{"formula": "α-PbO2-type SnO₂", "sg": "Pbcn", "case": "substitutional Ag on the Sn site, 1 in 8", "xc": "BLYP", "computed E_LUMO − E_HOMO [eV]": 0.073}
{"formula": "YSc₄Ir₅", "sg": "P4/mmm", "case": "substitutional Ta on the Sc site (8-fold site), 1 in 16", "xc": "HSE", "computed E_LUMO − E_HOMO [eV]": 0.000}
{"formula": "HgZn₇S₆Se₂", "sg": "P3m1", "case": "neutral missing Zn atom (site 6 of 7), 48-atom cell", "xc": "HSE", "computed E_LUMO − E_HOMO [eV]": 0.000}
{"formula": "InCdGaF₆", "sg": "P312", "case": "neutral missing F atom, 27-atom cell", "xc": "GGA-PBEsol", "computed E_LUMO − E_HOMO [eV]": 0.000}
{"formula": "Sn₃Ge₄S₃Te₄", "sg": "Cm", "case": "neutral missing Ge atom (site 1 of 4), 42-atom cell", "xc": "rev-vdW-DF2", "computed E_LUMO − E_HOMO [eV]": 0.000}
{"formula": "MgInBi", "sg": "F4̄3m", "case": "neutral Mg self-interstitial, 24-atom cell", "xc": "HSE", "computed E_LUMO − E_HOMO [eV]": 0.000}
{"formula": "α-PbO₂", "case": "substitutional Ge on the Pb site, 1 in 8", "xc": "r²SCAN", "computed E_LUMO − E_HOMO [eV]": 0.000}
{"formula": "SrSnHf2O6", "sg": "R3", "case": "neutral O vacancy (next to 2 Hf and 1 Sn), 30-atom cell", "xc": "sX-LDA", "computed E_LUMO − E_HOMO [eV]": 1.316}
{"formula": "Cd2OS", "sg": "P3m1", "case": "N substituting for O, 11.1% N", "xc": "GGA-PBEsol", "computed E_LUMO − E_HOMO [eV]": 0.000}
{"formula": "Mg₄HfSnO₈", "sg": "F4̄3m", "case": "substitutional Bi on the Sn site, 1 in 4", "xc": "HISS", "computed E_LUMO − E_HOMO [eV]": 1.830, "net μ_spin per cell [μ_B]": 1, "maximum local spin moment [μ_B]": 0.193}
{"formula": "Cs₃YF₆", "sg": "P1̄", "case": "substitutional Se on the F site (site 1 of 3), 1 in 18", "xc": "DD-r²SCANH", "computed E_LUMO − E_HOMO [eV]": 4.739, "net μ_spin per cell [μ_B]": 1, "maximum local spin moment [μ_B]": 0.738}
{"formula": "stannite-type Cu₂ZnSnS₄", "case": "substitutional Zr on the Zn site, 1 in 4", "xc": "GGA-PBEsol", "computed E_LUMO − E_HOMO [eV]": 0.000}
{"formula": "WMo₃", "sg": "Fm3̄m", "case": "substitutional Fe on the Mo site (next to 8 Mo), 1 in 24", "xc": "HSE", "computed E_LUMO − E_HOMO [eV]": 0.000, "maximum local spin moment [μ_B]": 3.225}
{"formula": "Ge₃Si", "sg": "P1̄", "case": "neutral missing Ge atom (site 3 of 6), 32-atom cell", "xc": "mBJ", "computed E_LUMO − E_HOMO [eV]": 0.000}
{"formula": "BaTiNiP2", "sg": "I-4m2", "case": "Pd substituting for Ni, 1 in 5", "xc": "r²SCAN", "computed E_LUMO − E_HOMO [eV]": 0.068}
{"formula": "LuScO₂", "sg": "R3̄m", "xc": "HSE", "remark": "doubtful: the k-points may have missed a band edge, or a crossing of bands", "computed E_LUMO − E_HOMO [eV]": 0.096}
{"formula": "WMn₂Si", "sg": "P4/mmm", "xc": "GGA-PBEsol", "computed E_LUMO − E_HOMO [eV]": 0.000}
{"formula": "Ge₂SSe", "sg": "P3m1", "case": "neutral missing Ge atom (site 5 of 6), 48-atom cell", "xc": "GGA-PBEsol", "computed E_LUMO − E_HOMO [eV]": 0.000}
{"formula": "MgHg₃Zn₂Te₆", "sg": "P3m1", "xc": "GGA-PBEsol", "computed E_LUMO − E_HOMO [eV]": 0.000}
{"formula": "InGa₄Te₇", "sg": "Pmn2₁", "case": "substitutional Cd on the Ga site (site 2 of 2), 1 in 8", "xc": "HISS", "computed E_LUMO − E_HOMO [eV]": 0.604, "net μ_spin per cell [μ_B]": 1, "maximum local spin moment [μ_B]": 0.259}
{"formula": "TlTaF₆", "sg": "R3̄", "case": "substitutional Cd on the Tl site, 1 in 4", "xc": "RS-DDH", "computed E_LUMO − E_HOMO [eV]": 3.555, "net μ_spin per cell [μ_B]": 1, "maximum local spin moment [μ_B]": 0.449}
{"formula": "GeSi₅", "sg": "R3", "case": "neutral missing Ge atom (site 2 of 2), 48-atom cell", "xc": "HSE", "computed E_LUMO − E_HOMO [eV]": 0.000}
{"formula": "Ga₃AlAs₃Sb", "sg": "R3m", "case": "neutral Sb antisite on the As site (site 2 of 6), 48-atom cell", "xc": "GGA-PBEsol", "computed E_LUMO − E_HOMO [eV]": 0.000}
{"formula": "TiS2", "sg": "I41/amd", "case": "Sn substituting for Ti, 1 in 8", "xc": "optB88-vdW", "computed E_LUMO − E_HOMO [eV]": 0.000}